{"compound": "Cs2AgGeCl5", "space_group": "C2/m", "method": "DFT-r2SCAN", "electron effective mass for density of states calculations [m₀]": 0.80, "minimum directional electron effective mass [m₀]": 0.38, "splitting between the lowest and next conduction bands at the conduction band minimum [eV]": 0.76, "density of states effective mass of holes m_dh [m₀]": 0.83, "lowest hole effective mass in any crystal direction [m₀]": 0.27, "vertical energy spacing from the valence band edge to the next band below [eV]": 0.02}
{"compound": "K2HBr5", "space_group": "P2/m", "method": "r2SCAN+rVV10", "density ρ [g/cm^3]": 2.99, "cohesive energy per atom [eV per atom]": 2.51}
{"compound": "KTbCr2O8", "space_group": "P212121", "method": "DFT-HSE06", "remark": "4f levels left out", "calculated minimum direct band gap [eV]": 4.13}
{"compound": "Cs3Mn2GeCl9", "space_group": "Amm2", "method": "r2SCAN+rVV10, averaged at 300 K", "avg. m_h* [m₀]": 0.28}
{"compound": "SrZnGe", "space_group": "P63/mmc", "method": "DFT-PBEsol", "e-ph-limited resistivity at 300 K, minimised over current direction [micro-ohm cm]": 71.19, "electrical resistivity anisotropy ratio (max/min)": 3.89, "ρ(300 K) for 8 nm × 8 nm wire [micro-ohm cm]": 131.7}
{"compound": "Nb2CS MAX phase", "space_group": "P63/mmc", "method": "DFT-r2SCAN", "density ρ [g/cm^3]": 6.91, "energy above the lowest-energy combination of other phases [meV per atom]": 16, "cohesive energy per atom [eV per atom]": 6.80, "DOS at the Fermi level [per eV per atom]": 0.44}
{"compound": "trilithium niobate", "space_group": "I-43m", "method": "DFT-r2SCAN", "density ρ [g/cm^3]": 3.99, "cohesive energy per atom [eV per atom]": 5.44}
{"compound": "O3-lithium iron dioxide", "method": "derived from harmonic phonons (r2SCAN+U, with PBEsol+U's Born charges)", "C_V/V (r2SCAN+U, harmonic, T = 298 K) [MJ/(m³·K)]": 3.52}